Simulation summary

Within PBE, Na$_2$CdGe (F-43m) (lattice fixed to that of Na$_2$CdPb) is found to have a density of states within about 0.2 eV of the Fermi level of 0.211 states/eV per atom, a mean Fermi velocity of 5.790 10⁵ m/s, an elastic constant C11 of 18.87 GPa, an elastic constant C12 of 8.62 GPa and an elastic constant C44 of -13.88 GPa.
Pt$_3$Cd$_3$Sn$_2$ (Pmm2) was studied in revPBE, where its density of states within about 0.2 eV of the Fermi level equals 0.368 states/eV per atom.
As measured, SrRuO3 (perovskite, Pnma) has an ordered moment of 1.4 μB (for Ru, neutron diffraction). Within PBEsol, cubic SrRuO3 (Pm-3m) is found to have a density of states within about 0.2 eV of the Fermi level of 0.542 states/eV per atom, a spin polarisation near the Fermi level of 6.12 % and a largest spin moment on one atom of 0.987 μB.
VCr5Co4 (P4/mmm) was studied in revPBE, where its density of states within about 0.2 eV of the Fermi level equals 0.873 states/eV per atom, its spin polarisation near the Fermi level equals 57.24 % and its largest spin moment on one atom equals 1.728 μB.
Within r2SCAN+rVV10, ThV2H2 (P6/mmm) is found to have a density of states within about 0.2 eV of the Fermi level of 0.848 states/eV per atom.
ordered PtGe$_{0.5}$Si$_{0.5}$ (Pmma) (-2% isotropic strain within the (001) plane) was studied in PBE, where its density of states within about 0.2 eV of the Fermi level equals 0.161 states/eV per atom.
Ru2Co3Cu5 (P-6m2) (+2% biaxial strain in the (10-10) plane, other dimensions held) was studied in PBE, where its density of states within about 0.2 eV of the Fermi level equals 0.835 states/eV per atom, its spin polarisation near the Fermi level equals -14.05 %, its largest spin moment on one atom equals 1.498 μB and its mean in-plane stress, positive in tension equals 7.146 GPa.
Cs2RhCl3I3 (R3m, No. 160) was studied in PBEsol, where its density of states within about 0.2 eV of the Fermi level equals 0.939 states/eV per atom.